First-principles data

RaMoF6 (space group R-3m), +1% biaxial strain in the (11-20) plane by r2SCAN -> net magnetic moment 0.25 μB/atom
intermetallic Co4AgFe (space group #25) by EAM (force field) -> bulk modulus 146 GPa
Ti3Pt2NiSi3 (space group P3m1), -1% uniaxial strain along [11-20] by HSE06 -> calculated smallest direct gap 1.811 eV
Na2YAsO4 (space group #10) by PBEsol -> lowest optical phonon at the zone centre (negative if imaginary) -265.9 cm⁻¹, mean electronic relative permittivity 4.804, long-wavelength refractive index (mean over directions) 2.192
scandium aluminum nitride (Sc3AlN4) (space group #10) by r2SCAN -> energy relative to the P21/m order 24.70 meV/atom
intermetallic Cu3AgGa5 (space group #119) by PET-OMAD-S (machine-learned potential) -> bulk modulus 87 GPa
SbAs5S3Se6 (space group Cm), -3% uniaxial strain along [100] by r2SCAN+D3(BJ) -> volume 22.8 Å³/atom
MnFeIr2Co2In2 (space group P-4m2), P-4m2 order with 67% unlike pairs by vdW-DF2 -> net magnetic moment 1.14 μB/atom